r²SCAN molecular dynamics gives the recoil ejection of F from the surface of HF-modified Ge(100) (0.8 HF nm⁻² added to the bare p(2×2) buckled-dimer surface) (T = 0 K, cell area A = 1.28 nm², outward recoil ⊥ surface, outermost F bound to 1 surface Ge) (remark: this method missed its lab check on differences between elements' cohesive energies; the fragment may still share charge with the slab where its flight was stopped; from the kinematics of one elastic head-on hit from behind, so not a sputtering threshold) a kinematic minimum of the He ion energy for producing the threshold recoil of 8.92 eV, a kinematic minimum of the Ne ion energy for producing the threshold recoil of 5.13 eV, a kinematic minimum of the Ar ion energy for producing the threshold recoil of 5.87 eV, a kinematic minimum of the Kr ion energy for producing the threshold recoil of 8.51 eV, a kinematic minimum of the Xe ion energy for producing the threshold recoil of 11.6 eV and a minimum incident electron energy to transfer the threshold recoil energy of 42.6 keV.

r²SCAN molecular dynamics gives the recoil ejection of Sn from the surface of adsorbate-free rutile SnO₂(110) (tin at a depth of 1.59 Å from the slab's highest atom, attached through 5 Sn–O bonds, recoiling perpendicularly outward, 0 K, 1.29 nm² cell) (remark: not checked against measurements; from the kinematics of one elastic head-on hit from behind, so not a sputtering threshold) a kinematic minimum of the He ion energy for producing the threshold recoil of 122 eV, a kinematic minimum of the Ne ion energy for producing the threshold recoil of 31.1 eV, a kinematic minimum of the Ar ion energy for producing the threshold recoil of 20.5 eV, a kinematic minimum of the Kr ion energy for producing the threshold recoil of 15.9 eV, a kinematic minimum of the Xe ion energy for producing the threshold recoil of 15.5 eV and a minimum incident electron energy to transfer the threshold recoil energy of 545 keV.